Formula, Symmetry, Case, Functional, Remark, Result, expt.
In4Al2As5Sb, "Cm, No. 8", -, PBEsol+D3, doubtful: it includes the strain energy of another functional's geometry, formation enthalpy -0.20 eV/atom, -
Sn3Pb6Si, R3m, -, GGA-PBEsol, -, formation enthalpy 0.29 eV/atom, -
CaCr2O4, Imma, -, GGA-PBEsol, without LO-TO splitting, ω_max(Γ) 665 cm⁻¹, -
SiSSe, "P3m1, No. 156", -, DFT-LDA, -, atomic volume 19.0 Å³/atom, -
BaCr2As2, "I4/mmm, No. 139", -, optB88-vdW, -, magnetic moment 0.00 μ_B/atom, -
MoPb2, "P6222, No. 180", -, PET-OMat-S (machine-learned potential), -, "stiffness matrix element C44 39.58 GPa; isotropic Poisson ratio (VRH) 0.336; polycrystalline longitudinal elastic wave velocity vl 3.309 km s⁻¹; speed of sound (shear waves, polycrystal) 1.644 km s⁻¹; Debye characteristic temperature from elastic data 194.4 K", -
α-quartz SiO2, P3221, at 1.5 GPa, GGA-PBE, doubtful, reciprocal of the direction-averaged inverse hole effective mass 3.309 m_e, -
Ti3Ni2Al4, C222, -, DFT-LDA, -, density of states N(E) averaged over approximately EF ± 0.2 eV 0.850 states/eV per atom, -
Ge2SbScTe5, "P3m1, No. 156", -, rev-vdW-DF2, -, calculated band gap 0.40 eV, -
3C-SiC, -, +4.5% biaxial strain in the (001) plane, PBE+D3, -, mean electronic dielectric constant ε∞ 7.196; static refractive index n(0) averaged over directions 2.683; optical birefringence (extraordinary minus ordinary) -0.062, "unstrained SiC (3C (β), F-43m): refractive index = 2.63 (at 671 nm, approximate); unstrained SiC (3C, F-43m): electronic permittivity = 6.52 (300 K); unstrained SiC (moissanite, P63mc): size of the birefringence = 0.043 (synthetic)"
Pd6GeSi2, "P-62m, No. 189", +3% biaxial strain in the (0001) plane, GGA-PBE, -, density of states N(E) averaged over approximately EF ± 0.2 eV 0.213 states/eV per atom, -
Si3CGe2, "Imm2, No. 44", +3% biaxial strain in the (001) plane, GGA-PBEsol, -, maximum first-shell C–neighbour separation r_max 2.087 Å; relative change in the (001) interplanar spacing -2.577 %, -